TiN(111), with a full layer of NH in the places of the next N, reaction N-H* + MoCl5 → N-MoCl4* + HCl, 0.93 nm² cell, gas at 10 Pa by transition-state theory on r2SCAN+rVV10 (remark: this method missed its lab check on sticking probabilities; a lower path may exist; crowded by its periodic images; the adsorbed molecule is an ion) → log10 of the net turnover frequency in s⁻¹ at 150 °C, neglecting competing reactions -4.3, log10 of the net turnover frequency in s⁻¹ at 250 °C, neglecting competing reactions -1.2, log10 of the net turnover frequency in s⁻¹ at 350 °C, neglecting competing reactions 0.9, log10 of the net turnover frequency in s⁻¹ at 450 °C, neglecting competing reactions 2.4
Si(100)-(2×1), with one H on each dimer atom, (benzene)(1,3-cyclohexadiene)ruthenium adsorbed, 1.18 nm² cell by transition-state theory on r2SCAN+rVV10 (remark: not checked against measurements) → Arrhenius activation energy E_a,des for desorption of the intact molecule, T = 250 °C 0.47 eV, log10 of the prefactor of molecular desorption in s⁻¹ at 250 °C 17.3, log10 of the first-order rate constant for molecular desorption in s⁻¹ at 150 °C 11.7, log10 of the first-order rate constant for molecular desorption in s⁻¹ at 250 °C 12.8
amorphous multicomponent oxide with In, Ga and Zn cations in a mole ratio of 3:1:2, O atom (bonded to 1 In and 3 Zn; 3.09 Å from the defect) at an O vacancy (charge +2; the missing O was bonded to 1 In, 1 Ga and 2 Zn; nearest metals Ga at 1.9 Å, In at 2.4 Å, Zn at 2.4 Å, Zn at 2.9 Å and Zn at 3.0 Å) by HSE06 on r2SCAN geometries (remark: such values missed their lab check; a learned potential made the glass; includes a lasting rearrangement of the glass) → C_Q(¹⁷O) 4.89 MHz
hcp-Ru STGB (10-13)[1-210] with Ta solute, 1 solute atom per 0.67 nm² by r2SCAN (remark: not checked against measurements; the host has moments that may be an artifact) → surface segregation energy from a substitutional site in bulk Ru, solute at its most stable site on either fracture surface (negative if bound) -0.37 eV
gas-phase dissociative ionization e⁻ + FeMe2 → FeMe⁺ + CH3 + 2 e⁻ by CCSD(T)//ωB97X-D3(BJ) (remark: not checked against measurements) → thermochemical threshold E_th(0 K) 9.78 eV
charge-compensated La/Sc co-doped polar orthorhombic Hf₀.₅Zr₀.₅O₂ (Pca2_1) with La on 3.12% and Sc on 3.12% of cation sites and vacancies on 1.56% of O sites, mechanically free, single SQS configuration Hf₁₅Zr₁₅LaScO₆₃, uniform polarization flip, spacer layers turn polar and polar layers turn into spacers by HSE06 on r2SCAN+rVV10 geometries (remark: another path to the same state is lower) → computed band gap E_g (at the transition state) 5.03 eV
N dangling bond (backed by two Al and one Ga) near the interface of Si₃N₄ on the polar faces of Al₀.₂₅Ga₀.₇₅N, 0.8 Å into the Al0.25Ga0.75N from interface 2, the N face, (000-1), of Al0.25Ga0.75N against Si3N4, total charge 0, reaction: N• + H2 → N-H + H by r2SCAN+rVV10 (remark: one path at one site in one model; the released atom ends up bonded, not free; the H2 is bound to the site; not checked against measurements) → transition-state energy relative to the isolated neutral dangling bond and gas-phase H₂ 0.23 eV, energy of the separated products relative to the separated reactants -0.11 eV
F⁻ binding to [FeF(H₂O)₅]⁺ in water (giving [FeF₂(H₂O)₄] + H₂O) by r2SCAN-D4/SMD//B3LYP-D4 with 12 explicit outer waters (remark: the same calculation in ωB97M-V/SMD missed its lab check; the method's mean absolute error on like measurements is 1.9 log units) → decadic logarithm of the complexation constant at 25 °C 0.1
monoclinic zirconium dioxide [P2₁/c], oxygen-site fluorine, charge 0, spin 1/2, on the O site with 3 Zr at a mean 2.09 Å, about C1 symmetry, nucleus: Zr with 7 O at 2.08 to 2.27 Å, 3.25 Å from the atom with the most spin by DD-PBE0 on HSE06 geometries (remark: not checked against measurements) → C_Q(⁹¹Zr) -15.4 MHz
4H-silicon carbide [P6₃mc], carbon self-interstitial, 4H polytype, charge -1, spin 1/2, about Cs symmetry, nucleus: Si with 4 C at 1.78 to 1.90 Å, 1.78 Å from the atom with the most spin, the higher in isotropic coupling's size of 2 such by HSE06 (remark: the isotropic part lacks core polarization) → ²⁹Si principal hyperfine coupling constant (smallest in magnitude) 34.0 MHz, intermediate-magnitude principal value of the ²⁹Si hyperfine tensor 34.2 MHz, ²⁹Si principal hyperfine coupling constant of largest magnitude 36.5 MHz
interstitial H in amorphous In-Ga-Zn oxide (In:Ga:Zn = 2:2:1), 168-atom sample no. 3 by HSE06 (relaxed in HSE06) (remark: a learned potential made the glass; the activation energy is too high, to judge by measurements) → macroscopic migration barrier, highest saddle on the easiest long-range path minus deepest-site energy, q = +1 1.32 eV
bixbyite In2O3 [Ia-3], Rh on In's site, S6-symmetric In site, neutral, 1e20 defects/cm³ by r2SCAN + T-matrix and Boltzmann transport (remark: this method missed its lab check) → ⟨τ_ph-def⁻¹⟩ at 0.5 THz 0.0088 ns⁻¹, ⟨τ_ph-def⁻¹⟩ at 1 THz 0.11 ns⁻¹, ⟨τ_ph-def⁻¹⟩ at 1.5 THz 0.50 ns⁻¹, ⟨τ_ph-def⁻¹⟩ at 2 THz 1.6 ns⁻¹, ⟨τ_ph-def⁻¹⟩ at 3 THz 20 ns⁻¹, ⟨τ_ph-def⁻¹⟩ at 4 THz 28 ns⁻¹
the gas-phase silylation YCl3 + Si2H6 → Y(SiH3)Cl2 + SiH3Cl by transition-state theory with Eckart tunneling on ωB97M-V//ωB97X-D3(BJ) (remark: not checked against measurements) → log10 of the bimolecular rate constant in cm³/(molecule·s) at 100 °C (high-pressure limit) -28.4, log10 of the bimolecular rate constant in cm³/(molecule·s) at 200 °C (high-pressure limit) -25.3, log10 of the bimolecular rate constant in cm³/(molecule·s) at 300 °C (high-pressure limit) -23.3, log10 of the bimolecular rate constant in cm³/(molecule·s) at 400 °C (high-pressure limit) -21.9
Al₇ScN₈ [Cm], scandium-site molybdenum, chemically ordered alloy by DD-RSH-CAM (remark: less sure for a partly filled d or f shell) → (3+/2+) level relative to the valence band maximum 1.71 eV, (3+/2+) level's depth below the conduction band minimum 4.31 eV, (2+/+) level relative to the valence band maximum 2.28 eV, (2+/+) level's depth below the conduction band minimum 3.74 eV, (+/0) level relative to the valence band maximum 4.48 eV, (+/0) level's depth below the conduction band minimum 1.53 eV
amorphous Si3N4 with 4.3 NH2 and 4.3 NH per nm², pyridine adsorbed, 1.16 nm² cell, gas at 10 Pa by transition-state theory on optB88-vdW//r2SCAN+rVV10 (remark: not checked against measurements; one patch of a glass that a learned potential made; the slab has a lower form) → base-10 logarithm of the equilibrium fractional coverage of the intact adsorbate at 250 °C, without reactions -6.5
gas-phase reaction Sc(MeCp)3 → Sc(cyclo[C(CH2)CHCHCHCH])(MeCp) + cyclo[C(CH3)CHCH2CHCH] by r2SCAN-D4//PBE0-D3(BJ) (remark: not checked against measurements) → reaction enthalpy at 298 K 192.6 kJ/mol